{"formula": "F12FeMn3Sn2", "sg": "C2, No. 5", "xc": "LDA+U", "net magnetic moment μ [Bohr magnetons per atom]": 1.06}
{"formula": "Fe3Pd", "sg": "P2/m, No. 10", "xc": "GGA-PBEsol", "net magnetic moment μ [Bohr magnetons per atom]": 2.10}